Simulation summary

r2SCAN+rVV10 predicts that a 3-atom In cluster on hydroxylated α-Al2O3(0001), with 15.3 bridging OH per nm² (lowest heaped or upright form) has a d<sub>min</sub>(In-In) in the cluster of 2.83 Å, a minimum distance to surface O atoms of 2.43 Å, a total Bader charge of the cluster of 0.08 e, a Hirshfeld net spin population N↑ − N↓ of the cluster of 0.8 μB and an energy to detach the cluster from the support with its shape held frozen (positive if bound) of 1.36 eV. CCSD(T)//ωB97X-D3(BJ) gives the gas-phase dissociative ionization e⁻ + SiH3(NEt2) → SiH3 + NEt2⁺ (rearranged) + 2 e⁻ (remark: not checked against measurements) a 0 K thermochemical limit for the reaction of 8.90 eV. HSE06 on r2SCAN+rVV10 geometries gives wurtzite GaN ((0001) film at -1% biaxial strain, uniform polarization reversal through the layered hexagonal structure) (remark: not checked against measurements) a polarization switching barrier of 636.0 meV per formula unit. B3LYP-D4/C-PCM gives Ge–O bond cleavage in Ge(OH)F<sub>2</sub>-OGe(OH)<sub>3</sub> (a cluster model of GeO<sub>2</sub>) by HCl in aqueous solution (3 additional explicit water molecules, 1 M preassociated etchant, associative pathway) (remark: this method missed its lab check) a rise in G at 25 °C evaluated between the same two points as the ωB97M-V barrier of 33.8 kJ/mol. HSE06 on r2SCAN+rVV10 geometries gives Nd-substituted polar orthorhombic HfO<sub>2</sub> with Nd on 6.25% of cation sites and 1.56% of the O sites vacant to compensate it ((111) layer biaxially strained by 0%, one Hf<sub>30</sub>Nd<sub>2</sub>O<sub>63</sub> quasirandom cell, no configurational averaging) (remark: not checked against measurements; 4f levels left out) a calculated band gap (counting any defect levels) of 4.9 eV. PBEsol on HSE06 geometries gives a S atom occupying an O lattice site (SO) in bixbyite In<sub>2</sub>O<sub>3</sub> (No. 206) (charge +1, spin 1/2, about C1 symmetry, nucleus: In with 5 O at 2.09 to 2.22 Å and 1 S at 2.81 Å, 2.81 Å from the atom with the most spin) (remark: this charge is never the stable one) an indium-115 quadrupole coupling constant eQV_zz/h of -122 MHz and a site spin magnetisation (Voronoi-cell integration) of 0.020 electrons. LAK on r2SCAN geometries predicts that an O atom (neighbours Ga at 1.85 Å (which has 3 O), Ga at 1.87 Å (4 O), In at 2.13 Å (5 O); 3.13 Å from the defect) at an O vacancy holding one H (charge 0; as H on metal; the missing O was bonded to 2 Ga and 1 Zn; nearest metals Ga at 1.7 Å, Ga at 1.8 Å, Zn at 2.0 Å, Ga at 3.5 Å and Zn at 3.6 Å) in amorphous multicomponent oxide with In, Ga and Zn cations in a mole ratio of 1:3:2 (remark: a learned potential made the glass; this form is never the stable one in HSE06) has a s-channel spin population in the atom's projector augmented-wave sphere of 0.006 electrons and a spin-up minus spin-down p occupancy of the atom's PAW sphere of 0.058 electrons. DD-RSH-CAM predicts that a Ru atom occupying a Cd lattice site (RuCd) in wurtzite CdS (No. 186) (remark: less sure for a partly filled d or f shell; a charge may not be stable) has a (2+/+) double donor level above the valence band of 0.87 eV, a (2+/+) double donor level below the conduction band of 1.94 eV, a (+/0) donor level above the valence band of 0.89 eV and a (+/0) donor level below the conduction band of 1.92 eV. PBE0-D3(BJ)//ωB97X-D3(BJ) gives an intermediate of the gas-phase ligand exchange TaF5 + AlCl3 → TaClF4 + AlCl2F (singlet, with both the old and the new bonds) (remark: not checked against measurements) an enthalpy change from the free reactants at 298 K of -119.9 kJ/mol. harmonic transition-state theory on rev-vdW-DF2 predicts that scission of SiCl₂CH₂CHCH₂* into SiClCH₂CHCH₂* and Cl* on Si-terminated MnP-type RhSi(011) (cell axes ordered b < a < c) (remark: this method missed its lab check on barriers; no saddle, as the path falls straight to the products) has a lg(k<sub>fwd</sub>/s⁻¹) at 200 °C of 12.6, a lg(k<sub>fwd</sub>/s⁻¹) at 300 °C of 12.7, a lg(k<sub>fwd</sub>/s⁻¹) at 400 °C of 12.7 and a log10 of the reverse rate constant in s⁻¹ at 300 °C, per site at unit coverages of 8.6. RPBE predicts that the Cu vacancy on the Al/Cu-terminated (20-1) surface of C2/m CuAl (lowest-energy p(1×1) displacement pattern found for the top atoms, Miller indices for β = 125°) (remark: not checked against measurements; this form of the face wouldn't be stable in equilibrium) has an effective formation energy (stoichiometric bulk reference, 300 °C) of 0.10 eV. PBEsol gives rock salt AlN with Zn on 16.7% of the cation sites and Hf on 16.7% of the cation sites (stress-free, one quasi-random Al32Zn8Hf8N48 cell) (remark: not checked against measurements) an a lattice parameter of 4.202 Å. PBEsol on rescaled r2SCAN geometries gives the F_Cu-O_i pair in Cu (No. 225) (pair at 2.48 Å in a cell of 108 lattice sites, no bridging host atoms, 5 Cu in the first shell of O) (remark: not checked against measurements; the interaction reaches far, so further shells and periodic images may matter) a pair binding energy (positive when binding is favorable) of 0.737 eV. r2SCAN-D4//ωB97X-D3(BJ) predicts that the gas-phase dissociative ionization e⁻ + SnS → Sn + S⁺ + 2 e⁻ (remark: not checked against measurements; an atom's spin-orbit lowering may be too small) has a 0 K thermochemical limit for the reaction of 15.29 eV. one-shot HSE06 on r2SCAN+rVV10 orbitals and geometries predicts that a substrate-free HfO<sub>2</sub> film 8 cation layers thick, cut parallel to the (110) plane of the monoclinic P21/c crystal (biaxial strain ε = +1.5%, bare surfaces) (remark: not checked against measurements; the k-mesh can miss a band edge) has a VBM depth below the mean vacuum level of the two faces of 6.89 eV, a χ (mean of both faces) of 1.57 eV and a calculated band gap (counting any surface states) of 5.3 eV. rev-vdW-DF2 predicts that AlH<sub>3</sub>(N(CH<sub>3</sub>)<sub>3</sub>)/Al<sub>3</sub>Ta(110) (Al-terminated) has a change in zero-point energy upon adsorption of 0.02 eV, a Bader net charge Q<sub>ads</sub> of -0.89 e, a change in work function due to adsorption of one adsorbate per 1.4 nm² of -0.99 eV and a maximum harmonic vibrational wavenumber of the adsorbate of 3056 1/cm.